Calculations on substitutional F on the O site (F_O) in rhombohedral Ca4IrO6 (R-3c, No. 167) (1 in 24) with r²SCAN yield a cell length a of 9.318 angstrom, a c-axis length of 11.16 angstrom, a mean separation between the doped site and its nearest neighbour (NN) of 2.140 angstrom and a change in cell volume per atom of 0.271 %.
Calculations on monoclinic CaAgGa4 (C2/m, No. 12) with PET-OMAD-S (machine-learned potential) yield a volume of 19.2 Å^3/atom.
Calculations on substitutional Mn on the Cr site (Mn_Cr) in trigonal RbMgCrF6 (P312, No. 149) (1 in 6) with HSE06 (remark: doubtful: it includes the strain energy of another functional's geometry) yield an energy of substitution of 1.54 eV.
With r²SCAN+D3(BJ), we obtain for a two-dimensional (2D) nanosheet of rhombohedral Ga2SnI6 (R3, No. 146) (1 layer) an orientationally averaged effective hole mass (harmonic average) of 1.836 m₀.
With r²SCAN, we obtain for substitutional Si on the Al site (Si_Al) in D019 yttrium trialuminide (P63/mmc, No. 194) (1 in 18) a cell length a of 6.280 angstrom, a c-axis length of 4.545 angstrom, an average bond length at the dopant site (12 nearest neighbors) of 3.005 angstrom and a change in cell volume per atom of -1.041 %.
With PET-OMat-S (machine-learned potential), we obtain for orthorhombic AgGaSTe (I212121, No. 24) a bulk modulus B_0 of 44 GPa.
Calculations on substitutional O on the F site (O_F) (site 1 of 3) in monoclinic SrMnF5 (C2/c, No. 15) (1 in 20) with WC (remark: not the ground state) yield a total spin magnetic moment of the cell of 15 Bohr magnetons and a maximum local spin moment of 3.629 Bohr magnetons.
With r²SCAN, we obtain for substitutional In on the Al site (In_Al) in tetragonal MoCuAl2 (P4/mmm, No. 123) (25% In) a density of states within about 0.4 eV of the Fermi energy of 0.387 states/eV per atom, a spin polarization ratio near the Fermi energy of 21.02 %, a total spin magnetic moment of the cell of 1.273 Bohr magnetons and a maximum local spin moment of 0.572 Bohr magnetons.
Calculations on triclinic Ba4Ni7PtP12 (P-1, No. 2) with WC (remark: doubtful: it includes the strain energy of another functional's geometry) yield a formation enthalpy of -0.75 eV atom⁻¹.
Calculations on tetragonal SrMg2Ag4 (I4/mmm, No. 139) with r²SCAN (remark: doubtful) yield a density of states within about 0.2 eV of the Fermi energy of 0.326 states/eV per atom.
With SCAN+rVV10, we obtain for orthorhombic ordered Sc0.8Ga0.2N (Immm, No. 71) a theoretical band gap of 0.81 eV.
With PBEsol, we obtain for Li2CaBr4 (C2/m) (remark: without LO-TO splitting) a highest-frequency Γ mode without LO–TO splitting of 353 cm^-1.
Calculations on the (100) surface plane of tetragonal CaIn2Ga2 (I4/mmm, No. 139) (6.8 Å film) with HISS yield a density of states within about 0.2 eV of the Fermi energy of 0.443 states/eV per atom.
With LDA, we obtain for the (110) surface plane of tetragonal Sc5ZrIn4 (P4/mmm, No. 123) (7.0 Å film) a work function φ of 3.58 eV.
Calculations on the (001) surface plane of orthorhombic TiTa2Ge6 (C222, No. 21) (13.5 Å film) with r²SCAN yield a theoretical band gap of 0.00 eV.
With r²SCAN, we obtain for the (100) surface plane of tetragonal CoPdNi2 (I-4m2, No. 119) (3.6 Å film) a magnetic moment of 0.99 μB/atom.
With PBEsol, we obtain for the neutral Y vacancy (V_Y) in monoclinic Y2Sc2In3N7 (C2/m, No. 12) (42-atom cell, from the pure elements) a formation energy of 8.37 eV.
With r²SCAN+SOC, we obtain for monoclinic Sr2IrCd2 (C2/m, No. 12) (remark: doubtful: it includes the strain energy of another functional's geometry) a formation enthalpy of -0.28 eV atom⁻¹.
Calculations on a neutral Zn antisite on the Se site (Zn_Se) (next to 4 Zn) in tetragonal ordered Hg0.5Zn0.5Se0.75Te0.25 (P-4m2, No. 115) (32-atom cell) with vdW-DF2 (remark: doubtful: the moment doesn't fit the electron count, so bands are partly filled on this k-mesh) yield a total spin magnetic moment of the cell of 0.551 Bohr magnetons and a maximum local spin moment of 0.052 Bohr magnetons.
Calculations on tetragonal Mn2Cu2N (P4/mmm, No. 123) with HSE06 yield a theoretical band gap of 0.00 eV.
With PBEsol, we obtain for a neutral Pd antisite on the Ga site (Pd_Ga) in rhombohedral ordered PdGa0.25Al0.75 (R3, No. 146) (32-atom cell) a density of states within about 0.4 eV of the Fermi energy of 0.359 states/eV per atom.
Calculations on the (11-20) surface plane of trigonal CrWCN (P3m1, No. 156) (7.0 Å film) with r²SCAN yield a density of states within about 0.2 eV of the Fermi energy of 0.430 states/eV per atom.
Calculations on the neutral Zr vacancy (V_Zr) (site 5 of 5) in tetragonal HfZr12Al3 (P4/mmm, No. 123) (32-atom cell, from the pure elements) with WC (remark: doubtful: it includes the strain energy of another functional's geometry) yield a formation energy of 2.46 eV.
Calculations on the (11-20) surface of SnHgS2 (P-3m1) (5.4 Å film) with HSE06 yield an electron affinity of 4.13 eV.